DFT results

When Fe4CoGa in P4/mmm is calculated with GGA-PBEsol, the DOS within ~0.4 eV of EF is 0.988 states/eV per atom, the degree of spin polarisation around EF is -18.68 % and the maximum local spin moment is 2.593 μB.

We ran GGA-PBEsol on P substituting for C (next to 4 Ge) in SnGe5C2 in Cm (1 in 8) (remark: doubtful: it relaxed to a cell whose proportions differ from the given one's by over 8%) and found that its DOS within ~0.4 eV of EF is 0.124 states/eV per atom.

When Ag₅In₂Sn in No. 47 is calculated with r²SCAN+SOC, the DOS within ~0.4 eV of EF is 0.317 states/eV per atom.

We ran r²SCAN on bismuth on the antimony site (Bi_{Sb}) (site 3 of 4) in La₄Ni₃Sb₈ in No. 115 (6.25% Bi) (remark: doubtful: the cells may differ in a second way, such as a distortion that only some of them made, so their differences needn't come from the stated change) and found that its DOS within ~0.4 eV of EF is 0.567 states/eV per atom.

When A15 Nb₃Ir is calculated with SOGGA11 (remark: doubtful: the average over energy may be far from the value at the Fermi level itself, and can even change the other way), the DOS within ~0.4 eV of EF is 0.744 states/eV per atom.

We ran GGA-PBEsol on Hf₁₀Pd₅Pt in No. 123 (middle pair) and found that its DOS within ~0.4 eV of EF is 0.760 states/eV per atom and its pairwise interaction energy ΔE_int (positive = repulsive) is 0.002 eV.

When a neutral missing nickel atom (V_{Ni}) (6-fold site) in Ti₆Ni₇ in No. 166 (52-atom cell) is calculated with GAM, the DOS within ~0.4 eV of EF is 1.233 states/eV per atom.

When Zr substituting for Hf in Hf2Fe3Al in P63/mmc (1 in 12) is calculated with v2-sregTM, the DOS within ~0.4 eV of EF is 0.594 states/eV per atom, the degree of spin polarisation around EF is 7.48 %, the total spin moment per cell is 21.49 μB and the maximum local spin moment is 1.557 μB.

When Lu5Ir2 in C2/c is calculated with r²SCAN+SOC, the DOS within ~0.4 eV of EF is 0.779 states/eV per atom.

We ran r²SCAN on Co substituting for Ru in RuIr6Ga in P4/mmm (1 in 4) and found that its DOS within ~0.4 eV of EF is 0.710 states/eV per atom, its degree of spin polarisation around EF is 3.21 %, its total spin moment per cell is 2.462 μB and its maximum local spin moment is 2.057 μB.

When La₆Sc₃CoPt₅ in No. 12 (far pair) is calculated with HSE, the DOS within ~0.4 eV of EF is 0.784 states/eV per atom.

We ran r²SCAN on Ba₄Zn₂AgAl in No. 25 and found that its DOS within ~0.4 eV of EF is 0.844 states/eV per atom.

When tantalum on the scandium site (Ta_{Sc}) in Sc₂Fe₃Al in No. 194 (1 in 12) is calculated with r²SCAN, the DOS within ~0.4 eV of EF is 0.814 states/eV per atom, the degree of spin polarisation around EF is -34.76 %, the total spin moment per cell is 28.45 μB and the maximum local spin moment is 2.376 μB.

We ran GGA-PBEsol on a neutral Ag-on-As antisite (next to 4 Ag and 4 Ce) in CeAgAs2 in P4/nmm (32-atom cell) and found that its DOS within ~0.4 eV of EF is 2.132 states/eV per atom, its degree of spin polarisation around EF is 41.05 % and its maximum local spin moment is 0.510 μB.

When substitutional hafnium (Hf_{Pd}) in face-centered cubic palladium (1 in 27) is calculated with HSE, the DOS within ~0.4 eV of EF is 1.138 states/eV per atom.

We ran r²SCAN on tin on the silicon site (Sn_{Si}) in Ti₅GeSi₂ in No. 69 (1 in 8) and found that its DOS within ~0.4 eV of EF is 0.959 states/eV per atom.